Simulation summary

- half-Heusler LuNiSb, carriers: holes: PBEsol, with the gap widened to HSE06's optical dielectric constant ε_∞ with the gap opened to match HSE06 18.0, static dielectric constant ε_0 with a scissor correction to the HSE06 gap 21.0